[hybrid DFT (HSE06)] Al5SiS4 (space group I4/m) (remark: doubtful: this method may have relaxed the cell to another structure than the given one): density of states within about 0.2 eV of the Fermi level = 0.185 states/eV per atom
[LAK] CuIr₃Ti₂Si₄ (space group #115), lattice parameters set to Zr₂Ir₃CuSi₄ values: density of states within about 0.2 eV of the Fermi level = 0.495 states/eV per atom
[hybrid DFT (HSE06)] BiNbTi (space group #129): density of states within about 0.2 eV of the Fermi level = 0.340 states/eV per atom, shear modulus (Hill average) = 78.07 GPa, Young's modulus (Hill average) = 196.9 GPa, elastic constant C11 = 224.6 GPa, elastic constant C12 = 90.72 GPa, elastic constant C13 = 87.03 GPa
[DFT (PBEsol)] CoCrF₆ (space group #148): density of states within about 0.2 eV of the Fermi level = 0.735 states/eV per atom, spin polarisation near the Fermi level = -100 %, shear modulus (Hill average) = 39.48 GPa, Young's modulus (Hill average) = 87.93 GPa, elastic constant C11 = 78.21 GPa, elastic constant C12 = -11.98 GPa